First-principles data

With MACE-MPA-0 (machine-learned potential), we obtain for hexagonal TiCoGe (P6_3/mmc) (remark: without LO-TO splitting) a top zone-centre optical mode of 310 cm^-1. With SevenNet-0+D3(BJ) (machine-learned potential), we obtain for triclinic PdO2F2 (P-1) (remark: without LO-TO splitting) a top zone-centre optical mode of 1069 cm^-1. With HISS, we obtain for ZrCoNi (Cmcm) (remark: without LO-TO splitting) a top zone-centre optical mode of 295 cm^-1. With HSE, we obtain for Ti3Te (Pm-3n) (remark: without LO-TO splitting) a top zone-centre optical mode of 330 cm^-1. With PET-MAD-S 1.6+D3(BJ) (machine-learned potential), we obtain for rhombohedral BeHg3S2Se2 (R3m) (remark: without LO-TO splitting) a top zone-centre optical mode of 619 cm^-1. Calculations on CHP5O3 (Cc) with SevenNet-0+D3(BJ) (machine-learned potential) (remark: doubtful: it relaxed to a cell whose proportions differ from the given one's by over 8%; without LO-TO splitting) yield a top zone-centre optical mode of 2365 cm^-1. Calculations on YCoAlGa (Cmc21) with GGA-PBEsol (remark: without LO-TO splitting) yield a top zone-centre optical mode of 321 cm^-1. Calculations on C7H4F2Se (P21/m) with rVV10 (remark: without LO-TO splitting) yield a top zone-centre optical mode of 3112 cm^-1. With PET-OMat-S (machine-learned potential), we obtain for Mg2Au2Ga (Immm) (remark: without LO-TO splitting) a top zone-centre optical mode of 257 cm^-1. Calculations on tetragonal Fe5RhPt2 (I4/mmm) with MACE-MPA-0 (machine-learned potential) (remark: without LO-TO splitting) yield a top zone-centre optical mode of 236 cm^-1. Calculations on Ge5S7 (C2/m) with MACE-MPA-0 (machine-learned potential) (remark: without LO-TO splitting) yield a top zone-centre optical mode of 296 cm^-1. Calculations on rhombohedral Hf6GaN (R-3) with MACE-MPA-0 (machine-learned potential) (remark: without LO-TO splitting) yield a top zone-centre optical mode of 415 cm^-1. With SevenNet-0 (machine-learned potential), we obtain for tetragonal CaAg2S2 (I4_1/amd) (remark: without LO-TO splitting) a top zone-centre optical mode of 304 cm^-1. With PET-OMat-S (machine-learned potential), we obtain for trigonal CoAu2In2 (P-3m1) (remark: without LO-TO splitting) a top zone-centre optical mode of 141 cm^-1. Calculations on Ba2SnOS3 (Immm) with AM05 (remark: without LO-TO splitting) yield a top zone-centre optical mode of 480 cm^-1. Calculations on monoclinic Ni2Se3 (P2_1/m) with MACE-MPA-0 (machine-learned potential) (remark: without LO-TO splitting) yield a top zone-centre optical mode of 208 cm^-1. With PET-OMat-S (machine-learned potential), we obtain for FeRhNi2 (P4/mmm) (remark: without LO-TO splitting) a top zone-centre optical mode of 254 cm^-1. With SevenNet-l3i5 (machine-learned potential), we obtain for monoclinic Co5B2 (C2/c) (remark: without LO-TO splitting) a top zone-centre optical mode of 616 cm^-1. With MACE-MPA-0 (machine-learned potential), we obtain for monoclinic In2Ge2Te7 (C2/m) (remark: without LO-TO splitting) a top zone-centre optical mode of 178 cm^-1. With PET-OMAD-S (machine-learned potential), we obtain for hexagonal Ba3Mg3In2Ga (P-62m) (remark: without LO-TO splitting) a top zone-centre optical mode of 183 cm^-1. With SevenNet-l3i5 (machine-learned potential), we obtain for tetragonal LaCoPtSi2 (P4/nmm) (remark: without LO-TO splitting) a top zone-centre optical mode of 320 cm^-1. Calculations on monoclinic CaAu2GeS2Se2 (C2) with MACE-MPA-0+D3(BJ) (machine-learned potential) (remark: without LO-TO splitting) yield a top zone-centre optical mode of 335 cm^-1. With HSE, we obtain for rhombohedral Ta4Mo (R-3m) (remark: without LO-TO splitting) a top zone-centre optical mode of 221 cm^-1. Calculations on orthorhombic Ni4HfSi3 (Cmm2) with r²SCAN (remark: without LO-TO splitting) yield a top zone-centre optical mode of 384 cm^-1.